Relaxed structures from a DFT study of ClF3 adsorbed on bare Ti(0001)

They can include metastable forms and reference structures, such as a clean host or a free molecule. Learned potentials proposed many of the starting structures, and made any amorphous part.

A slab (ClF3Ti64, net moment 6.1 μB), relaxed in r2SCAN+rVV10 with the first 32 atoms held:
68
Lattice="11.7103 0 0 -5.8552 10.1414 0 0 0 28" pbc="T T F"
Ti 0 1.69 5
Ti 2.928 1.69 5
Ti 5.855 1.69 5
Ti 8.783 1.69 5
Ti -1.464 4.226 5
Ti 1.464 4.226 5
Ti 4.391 4.226 5
Ti 7.319 4.226 5
Ti -2.928 6.761 5
Ti 0 6.761 5
Ti 2.928 6.761 5
Ti 5.855 6.761 5
Ti -4.391 9.296 5
Ti -1.464 9.296 5
Ti 1.464 9.296 5
Ti 4.391 9.296 5
Ti 1.464 0.845 7.313
Ti 4.391 0.845 7.313
Ti 7.319 0.845 7.313
Ti 10.246 0.845 7.313
Ti 0 3.381 7.313
Ti 2.928 3.381 7.313
Ti 5.855 3.381 7.313
Ti 8.783 3.381 7.313
Ti -1.464 5.916 7.313
Ti 1.464 5.916 7.313
Ti 4.391 5.916 7.313
Ti 7.319 5.916 7.313
Ti -2.928 8.451 7.313
Ti 0 8.451 7.313
Ti 2.928 8.451 7.313
Ti 5.855 8.451 7.313
Ti 0.036 1.672 9.739
Ti 1.445 4.246 9.719
Ti 0.02 6.745 9.749
Ti 5.841 6.707 9.729
Ti -2.933 6.794 9.746
Ti 4.352 9.298 9.699
Ti 2.935 1.688 9.805
Ti 5.843 1.67 9.796
Ti 8.76 1.718 9.774
Ti -1.478 4.201 9.751
Ti 4.4 4.245 9.786
Ti 7.346 4.211 9.791
Ti 2.94 6.759 9.783
Ti -4.347 9.309 9.759
Ti -1.487 9.29 9.768
Ti 1.482 9.317 9.75
Ti 5.814 8.455 11.809
Ti 10.277 0.829 11.883
Ti 0.006 3.37 11.919
Ti 2.863 3.434 11.943
Ti -1.477 5.906 11.92
Ti 7.325 5.953 11.941
Ti 0.033 8.44 11.905
Ti 1.441 0.822 11.987
Ti 4.384 0.791 12.017
Ti 7.336 0.848 11.991
Ti 5.869 3.382 12.006
Ti 8.819 3.37 11.997
Ti 1.473 5.908 11.955
Ti 4.409 5.941 12.002
Ti -2.926 8.431 11.996
Ti 2.923 8.461 11.954
F 7.381 2.548 13.216
F 5.902 5.129 13.192
F -2.999 10.109 13.206
Cl 4.278 2.566 13.787

A slab (ClF3Ti64, net moment 10.6 μB), relaxed in rev-vdW-DF2 with the first 32 atoms held:
68
Lattice="11.6682 0 0 -5.8341 10.1049 0 0 0 27.8992" pbc="T T F"
Ti 0 1.684 4.982
Ti 2.917 1.684 4.982
Ti 5.834 1.684 4.982
Ti 8.751 1.684 4.982
Ti -1.459 4.211 4.982
Ti 1.459 4.211 4.982
Ti 4.375 4.211 4.982
Ti 7.293 4.211 4.982
Ti -2.917 6.737 4.982
Ti 0 6.737 4.982
Ti 2.917 6.737 4.982
Ti 5.834 6.737 4.982
Ti -4.375 9.262 4.982
Ti -1.459 9.262 4.982
Ti 1.459 9.262 4.982
Ti 4.375 9.262 4.982
Ti 1.459 0.842 7.287
Ti 4.375 0.842 7.287
Ti 7.293 0.842 7.287
Ti 10.209 0.842 7.287
Ti 0 3.369 7.287
Ti 2.918 3.369 7.287
Ti 5.834 3.369 7.287
Ti 8.751 3.369 7.287
Ti -1.459 5.895 7.287
Ti 1.459 5.895 7.287
Ti 4.375 5.895 7.287
Ti 7.293 5.895 7.287
Ti -2.917 8.421 7.287
Ti 0 8.421 7.287
Ti 2.918 8.421 7.287
Ti 5.834 8.421 7.287
Ti 0.03 1.686 9.648
Ti 1.411 4.251 9.628
Ti -2.936 6.777 9.633
Ti 4.321 9.26 9.625
Ti 5.829 1.669 9.71
Ti 8.724 1.716 9.711
Ti -1.49 4.188 9.65
Ti 4.385 4.226 9.716
Ti 7.3 4.199 9.716
Ti 0.016 6.733 9.653
Ti 2.906 6.735 9.678
Ti 5.815 6.698 9.682
Ti -4.341 9.286 9.69
Ti -1.495 9.255 9.678
Ti 1.468 9.28 9.657
Ti 2.93 1.689 9.77
Ti 5.797 8.452 11.739
Ti 10.276 0.81 11.777
Ti 0.001 3.358 11.801
Ti -1.473 5.892 11.78
Ti 1.474 5.901 11.848
Ti 7.332 5.925 11.845
Ti 0.038 8.416 11.789
Ti 2.928 8.415 11.836
Ti 1.416 0.834 11.902
Ti 4.417 0.766 11.931
Ti 7.309 0.803 11.893
Ti 5.853 3.352 11.925
Ti 8.806 3.374 11.901
Ti 2.822 3.463 11.852
Ti 4.357 5.92 11.901
Ti -2.912 8.374 11.886
F 7.392 2.509 13.127
F 5.874 5.141 13.099
F -2.994 10.052 13.106
Cl 4.22 2.566 13.681

A slab (ClF3Ti64, net moment 3.8 μB), relaxed in vdW-DF2 with the first 32 atoms held:
68
Lattice="11.8977 0 0 -5.9488 10.3037 0 0 0 28.448" pbc="T T F"
Ti 0 1.717 5.08
Ti 2.975 1.717 5.08
Ti 5.949 1.717 5.08
Ti 8.924 1.717 5.08
Ti -1.487 4.294 5.08
Ti 1.487 4.294 5.08
Ti 4.461 4.294 5.08
Ti 7.436 4.294 5.08
Ti -2.975 6.869 5.08
Ti 0 6.869 5.08
Ti 2.975 6.869 5.08
Ti 5.949 6.869 5.08
Ti -4.461 9.445 5.08
Ti -1.487 9.445 5.08
Ti 1.487 9.445 5.08
Ti 4.461 9.445 5.08
Ti 1.487 0.859 7.43
Ti 4.461 0.859 7.43
Ti 7.436 0.859 7.43
Ti 10.41 0.859 7.43
Ti 0 3.435 7.43
Ti 2.975 3.435 7.43
Ti 5.949 3.435 7.43
Ti 8.924 3.435 7.43
Ti -1.487 6.011 7.43
Ti 1.487 6.011 7.43
Ti 4.461 6.011 7.43
Ti 7.436 6.011 7.43
Ti -2.975 8.586 7.43
Ti 0 8.586 7.43
Ti 2.975 8.586 7.43
Ti 5.949 8.586 7.43
Ti 0.026 1.718 9.832
Ti -1.511 4.278 9.837
Ti 1.45 4.325 9.819
Ti -2.985 6.901 9.818
Ti 0.011 6.864 9.844
Ti 4.41 9.444 9.814
Ti 1.499 9.459 9.842
Ti 5.947 1.703 9.907
Ti 8.901 1.746 9.902
Ti 4.465 4.307 9.915
Ti 7.44 4.282 9.908
Ti 5.935 6.832 9.872
Ti 2.967 6.875 9.858
Ti -1.523 9.442 9.868
Ti -4.426 9.464 9.879
Ti 2.992 1.726 9.973
Ti 10.483 0.826 12.013
Ti -0.001 3.42 12.027
Ti -1.506 6.008 12.019
Ti 0.04 8.586 12.02
Ti 5.907 8.62 11.975
Ti 7.45 0.81 12.125
Ti 1.433 0.852 12.131
Ti 8.986 3.449 12.128
Ti 2.87 3.537 12.109
Ti 1.508 6.02 12.067
Ti 4.433 6.045 12.13
Ti 7.485 6.048 12.079
Ti -2.969 8.528 12.111
Ti 2.983 8.581 12.065
Ti 4.512 0.776 12.173
Ti 5.965 3.419 12.161
F 5.986 5.261 13.348
F 7.552 2.551 13.376
F -3.065 10.24 13.353
Cl 4.292 2.617 13.994
